DFT results

Mo1 O8 W1 Zr1 (Cm, #8) | rSCAN | median energy of optical transitions 6.892 eV
In1 O8 Sc1 W2 (P-3m1, #164) | r2SCANh | median energy of optical transitions 8.707 eV
Zn4STe3 (Cm) | r2SCAN | median energy of optical transitions 5.202 eV
B2 C1 S1 (I-42d, #122) | r2SCAN | median energy of optical transitions 7.724 eV
As6 B1 Ga5 (Pm, #6) | SCAN+rVV10 | median energy of optical transitions 4.204 eV
S1 Sb1 Si1 Te2 (P1, #1) | rev-vdW-DF2 | median energy of optical transitions 2.537 eV | excess enthalpy over a mechanical mixture of R-3 SiSbTe$_{3}$ and R-3 SiSbS$_{3}$ 15.58 meV/atom | reciprocal of the direction-averaged inverse hole effective mass 0.572 m₀
LuTaO4 (I41/a) | PBEsol | median energy of optical transitions 8.445 eV
M'-type YTaO$_{4}$ | GW (G0W0@r2SCAN) | median energy of optical transitions 10.90 eV
ordered OsSi$_{0.5}$Ge$_{0.5}$ (P2$_{1}$, #4) | HSE06 | median energy of optical transitions 4.647 eV | excess enthalpy over a mechanical mixture of P213 OsGe and P213 OsSi 13.14 meV/atom
Ge1 In2 N4 Zn1 (Fmm2, #42) | PBEsol | median energy of optical transitions 5.264 eV
ordered ZnSn$_{0.5}$Ge$_{0.5}$N$_{2}$ (Pmn2$_{1}$, #31) | mBJ | median energy of optical transitions 8.098 eV
Ag2 Ca1 Ge1 S4 (I222, #23) | PBEsol | median energy of optical transitions 4.720 eV
Se1 Zn1 (P4$_{2}$/mnm, #136) | AM05 | median energy of optical transitions 5.082 eV
Ag2CdGeS4 (Pmn21) | PBEsol | median energy of optical transitions 4.818 eV
Ag3 O4 P1 (R3c, #161) | PBEsol | median energy of optical transitions 6.660 eV
Cd2 O7 Ta2 (C2/m, #12) | PBEsol | median energy of optical transitions 7.710 eV